Calculations on YRhAgIn (F-43m) with DFT-r2SCAN yield a wavelength (dip in reflectance) of 400 nm and a reflectance (dip in reflectance) of 32 %. Calculations on C6H18Si2Te (C2/c) with r2SCAN+rVV10 yield a calculated least direct gap of 4.47 eV and a calculated band gap with spin-orbit coupling of 4.24 eV. With DFT-r2SCAN, we obtain for YRu2SiP (I4mm) a resistivity times mean free path along worst axis of 19.2 ×10⁻¹⁶ Ω m². Calculations on YPt4Cu (F-43m) with DFT-r2SCAN yield a reflectance (450 nm) of 64 %, a reflectance (550 nm) of 59 %, a reflectance (633 nm) of 55 % and a reflectance (650 nm) of 54 %. With r2SCAN+rVV10, we obtain for UCdBi2 (P4/mmm) a states at the Fermi level per eV per atom of its element (U 6d) of 0.54, a states at the Fermi level per eV per atom of its element (U 5f) of 1.44, a states at the Fermi level per eV per atom of its element (Cd 4d) of 0.006, a states at the Fermi level per eV per atom of its element (Bi 6s) of 0.015 and a states at the Fermi level per eV per atom of its element (Bi 6p) of 0.43. With DFT-r2SCAN, we obtain for GdZnGe (P63/mmc) a magnetic moment of 0.00 μB/atom. Calculations on SrY2Si2S8 (Cc) with DFT-r2SCAN yield a volume of 23.1 Å³/atom. With r2SCAN+rVV10, we obtain for Cs2SnS14 (P21/c) a hole mass (at 6° from c) of 4.1 m_e, a hole mass (along b) of 16 m_e and a hole mass (at 6° from the normal to the bc plane) of 39 m_e. With r2SCAN+rVV10, we obtain for La6CoCl10 (P-1) a volume of 28.7 Å³/atom. Calculations on K4Np3TiS8 (R-3m) with r2SCAN+rVV10 yield a magnetic moment of 0.81 μB/atom. Calculations on KAtF2 (R-3m) with DFT-HSE06 yield a calculated band gap of 2.32 eV. Calculations on TiRh5As (P4/mmm) with DFT-r2SCAN yield a permittivity at 633 nm (ε1) of 12 and a permittivity at 633 nm (ε2) of 27.